DFT results

Q: What does PBEsol give for SrCaSi (space group F-43m)?
A: The bulk modulus is 35 GPa.